Formula; Space group; Case; Theory; Remark; Result
RuSi; Pm-3m; free-standing 1.77 nm thick (111) film, 21 atomic layers, both faces Si-terminated, 300 K, current along [1-21]; DFT (r2SCAN); not checked against measurements; "ballistic conductance per width (Fermi level shifted by -0.2 eV) 10.9 G₀/nm; ballistic conductance per width (Fermi level shifted by -0.1 eV) 10.3 G₀/nm; ballistic conductance per width (Fermi level shifted by +0.1 eV) 9.38 G₀/nm; ballistic conductance per width (Fermi level shifted by +0.2 eV) 8.42 G₀/nm"
Ir (iridium); Fm-3m; free-standing 0.67 nm thick (111) film, 3 atomic layers thick, top surface covered by an ordered chlorine overlayer at 7.8 atoms nm⁻², T = 300 K, current ∥ [10-1]; PBEsol + non-self-consistent spin-orbit coupling on rescaled r2SCAN geometries; "not checked against measurements; the adsorbed atoms are so close that they probably repel and overlap"; "ballistic conductance per width (Fermi level shifted by -0.2 eV) 12.6 G₀/nm; ballistic conductance per width (Fermi level shifted by -0.1 eV) 12.5 G₀/nm; ballistic conductance per width (Fermi level shifted by +0.1 eV) 12.4 G₀/nm; ballistic conductance per width (Fermi level shifted by +0.2 eV) 12.0 G₀/nm"
Ru; P63/mmc; free-standing 1.35 nm thick (11-20) film, 10 atomic layers, 300 K, current along [1-100]; RPBE on rescaled r2SCAN geometries; "not checked against measurements; functionals differ widely on its moments"; "ballistic conductance per width (Fermi level shifted by -0.2 eV) 11.4 G₀/nm; ballistic conductance per width (Fermi level shifted by -0.1 eV) 12.9 G₀/nm; ballistic conductance per width (Fermi level shifted by +0.1 eV) 14.9 G₀/nm; ballistic conductance per width (Fermi level shifted by +0.2 eV) 14.8 G₀/nm"
MoP; P-6m2; free-standing 1.68 nm thick (10-10) film, 12 atomic layers, unlike faces with the top one P-terminated, 300 K, current along [0001]; RPBE on rescaled r2SCAN geometries; not checked against measurements; "ballistic conductance per width 11.6 G₀/nm; ballistic conductance per cross-sectional area 0.531 ×10¹⁵ S/m²; ratio to the bulk's ballistic conductance per area 0.721; ratio to the bulk's conductivity (at the same constant relaxation time) 0.454"
CoSi (cobalt monosilicide); P2_13; free-standing 1.27 nm thick (111) film, Co-terminated upper face with the next Si layer 0.71 Å below the cut, dissimilar lower face, 20 atomic layers, I ∥ [10-1] at 300 K; RPBE on rescaled r2SCAN geometries; "not checked against measurements; functionals differ widely on its moments"; "ballistic conductance per width 2.54 G₀/nm; ballistic conductance per cross-sectional area 0.153 ×10¹⁵ S/m²; ratio to the bulk's ballistic conductance per area 2.03; ratio to the bulk's conductivity (at the same constant relaxation time) 1.39; share of the ballistic conductance in the majority spin channel 34 %"
NiAl (nickel monoaluminide); Pm-3m; free-standing 1.29 nm thick (100) film, 9 atomic layers, Al-terminated on both sides, ordered F adlayer of 6.1 atoms/nm² on the top surface, T = 300 K, transport along [011]; DFT (r2SCAN); not checked against measurements; "ballistic conductance per width 16.1 G₀/nm; ballistic conductance per cross-sectional area 0.968 ×10¹⁵ S/m²; ratio to the bulk's ballistic conductance per area 0.941; ratio to the bulk's conductivity (at the same constant relaxation time) 0.855; ratio to the clean film's ballistic conductance (along the same crystal direction) 1.02"
RuAl (ruthenium monoaluminide); Pm-3m; free-standing 1.04 nm thick (100) film, 7 atomic layers, Al-terminated on both sides, T = 300 K, transport along [010]; RPBE on rescaled r2SCAN geometries; not checked against measurements; "ballistic conductance per width 10.2 G₀/nm; ballistic conductance per cross-sectional area 0.749 ×10¹⁵ S/m²; ratio to the bulk's ballistic conductance per area 0.604; ratio to the bulk's conductivity (at the same constant relaxation time) 0.568"
Al3Sc (scandium trialuminide); Pm-3m; free-standing 1.88 nm thick (110) film, 13 atomic layers, Al-terminated on both sides, T = 300 K, transport along [001]; RPBE on rescaled r2SCAN geometries; not checked against measurements; "ballistic conductance per width 12.5 G₀/nm; ballistic conductance per cross-sectional area 0.509 ×10¹⁵ S/m²; ratio to the bulk's ballistic conductance per area 0.887; ratio to the bulk's conductivity (at the same constant relaxation time) 0.593"
TiSi (titanium monosilicide); Pnma; free-standing 0.18 nm thick (010) film, 1-atomic-layer slab, [100] transport direction, 300 K; PBEsol on rescaled r2SCAN geometries; "not checked against measurements; partly reconstructed from the ideal cut; functionals differ widely on its moments; gapped, so only thermal carriers conduct and the value is very unsure"; "ballistic conductance per width 0.0341 G₀/nm; ballistic conductance per cross-sectional area 0.0146 ×10¹⁵ S/m²; ratio to the bulk's ballistic conductance per area 0.0577; ratio to the bulk's conductivity (at the same constant relaxation time) 0.0233"
NiSi (nickel monosilicide); Pnma; free-standing 1.11 nm thick (001) film, [100] transport at 300 K, 16 atomic layers, two Si-terminated surfaces with an as-cut outer Si–Ni interlayer distance of 0.59 Å; PBEsol on rescaled r2SCAN geometries; not checked against measurements; "ballistic conductance per width 6.40 G₀/nm; ballistic conductance per cross-sectional area 0.446 ×10¹⁵ S/m²; ratio to the bulk's ballistic conductance per area 0.682; ratio to the bulk's conductivity (at the same constant relaxation time) 0.439"
NbSi2 (niobium disilicide); P6_222; free-standing 0.88 nm thick (0001) film, 4-atomic-layer film with current flowing along [10-10] at 300 K; RPBE on rescaled r2SCAN geometries; not checked against measurements; "ballistic conductance per width (Fermi level shifted by -0.2 eV) 6.10 G₀/nm; ballistic conductance per width (Fermi level shifted by -0.1 eV) 6.70 G₀/nm; ballistic conductance per width (Fermi level shifted by +0.1 eV) 6.91 G₀/nm; ballistic conductance per width (Fermi level shifted by +0.2 eV) 5.58 G₀/nm"
Al (aluminium); Fm-3m; free-standing 0.42 nm thick (110) film, 3-atomic-layer film with current flowing along [1-10] at 300 K; RPBE on rescaled r2SCAN geometries; not checked against measurements; "ballistic conductance per width (Fermi level shifted by -0.2 eV) 8.68 G₀/nm; ballistic conductance per width (Fermi level shifted by -0.1 eV) 9.14 G₀/nm; ballistic conductance per width (Fermi level shifted by +0.1 eV) 9.61 G₀/nm; ballistic conductance per width (Fermi level shifted by +0.2 eV) 9.91 G₀/nm"